{"compound": "orthorhombic FeGeOTe", "space_group": "P2₁2₁2₁", "method": "r²SCAN", "c-axis hole mass m_h,c [m0]": 0.33, "hole effective mass along a [m0]": 0.42, "m*_h,b [m0]": 0.44}
{"compound": "monoclinic Na₂MgZrS₄", "space_group": "P2/m", "method": "r²SCAN", "hole eff. mass (2° from a) [m0]": 0.57, "m*_h,b [m0]": 1.1, "hole mass 2° off the ab-plane normal [m0]": 6.5}
{"compound": "SrErInBr6", "space_group": "P-31c", "method": "r²SCAN+rVV10", "hole effective mass m_h* in the (001) plane [m0]": 0.77, "c-axis hole mass m_h,c [m0]": 0.75}
{"compound": "triclinic C₂₆H₃₈N₆S₂", "space_group": "P-1", "method": "r²SCAN+rVV10", "effective mass of holes at 7° to the b-axis [m0]": 50}
{"compound": "orthorhombic Ga₂SeS₂", "space_group": "Imm2", "method": "r²SCAN", "hole effective mass along a [m0]": 0.33, "m*_h,b [m0]": 3.3, "c-axis hole mass m_h,c [m0]": 3.4}
{"compound": "orthorhombic K₂UBr₅", "space_group": "Pnma", "method": "r²SCAN+U", "m*_h,b [m0]": 20, "c-axis hole mass m_h,c [m0]": 31}
{"compound": "monoclinic LiPaI₆", "space_group": "C2", "method": "r²SCAN+rVV10", "m*_h,b [m0]": 0.73, "effective mass of holes in a direction inclined at 10° to [101] [m0]": 1.0, "effective mass of holes in a direction inclined at 10° to [10−1] [m0]": 7.8}
{"compound": "monoclinic Li₂PbNpSe₄", "space_group": "P2/m", "method": "r²SCAN", "hole mass 16° off the ab-plane normal [m0]": 0.39, "m*_h,b [m0]": 0.98, "hole eff. mass (16° from a) [m0]": 3.1}
{"compound": "tetragonal FrHF₂", "space_group": "I4/mcm", "method": "r²SCAN", "hole effective mass m_h* in the (001) plane [m0]": 3.3, "c-axis hole mass m_h,c [m0]": 3.7}
{"compound": "trigonal ZnMn₃Nb₂O₉", "space_group": "P3c1", "method": "r²SCAN+U", "hole effective mass m_h* in the (001) plane [m0]": 2.8, "c-axis hole mass m_h,c [m0]": 20}
{"compound": "orthorhombic Rb₂LiAlBi₂", "space_group": "Ibam", "method": "r²SCAN+rVV10", "hole effective mass along a [m0]": 0.46, "c-axis hole mass m_h,c [m0]": 0.63, "m*_h,b [m0]": 11}
{"compound": "monoclinic Sc₄Np₄O₁₁", "space_group": "Pm", "method": "r²SCAN", "effective mass of holes in a direction inclined at 14° to [10−1] [m0]": 0.55, "effective mass of holes in a direction inclined at 12° to [101] [m0]": 1.4, "m*_h,b [m0]": 2.7}
{"compound": "rhombohedral FeSiP₃O₁₁", "space_group": "R-3c", "method": "r²SCAN+U", "hole effective mass m_h* in the (001) plane [m0]": 23, "c-axis hole mass m_h,c [m0]": 14}
{"compound": "monoclinic Sn₂SiSe₄", "space_group": "P2₁/c", "method": "r²SCAN+rVV10", "hole eff. mass (14° from a) [m0]": 0.36, "hole mass 14° off the ab-plane normal [m0]": 0.57, "m*_h,b [m0]": 1.2}
{"compound": "orthorhombic YTeAt", "space_group": "Pmmn", "method": "r²SCAN+rVV10", "hole effective mass along a [m0]": 0.26, "m*_h,b [m0]": 0.59, "c-axis hole mass m_h,c [m0]": 3.4}
{"compound": "monoclinic Ag₃P₁₁", "space_group": "Cm", "method": "r²SCAN", "hole effective mass at 12° from the c axis [m0]": 0.24, "hole effective mass at 12° from the normal to the bc plane [m0]": 0.51, "m*_h,b [m0]": 0.68}